Computed values

| formula | system | theory | remark | N 1s core-level binding energy (CLBE, from the surface's pre-adsorption vacuum level, aligned to one measured peak) [eV] | N 1s core-level shift with respect to the substrate line [eV] | initial-state N 1s chemical shift referenced to the substrate signal [eV] | screening component of the substrate-referenced nitrogen 1s binding-energy shift [eV] |
|---|---|---|---|---|---|---|---|
| pristine β-Si<sub>3</sub>N<sub>4</sub>(0001) | surface N atom (bonded to 2 Si, and to C of the adsorbate; 0.3 Å below the adsorbate-free surface's top heavy atom; one of 2 alike) beside intact adsorbed hexafluoroacetylacetone (enol), adsorbed at a surface density of 0.67 × 10¹⁴ per cm² | r2SCAN ΔSCF on r2SCAN+rVV10 geometries | its lab check passed, but had no case like this; the surface is metastable, as it has a lower form; at best metastable, as a reacted form is lower | 403.58 | 0.94 | 0.58 | 0.36 |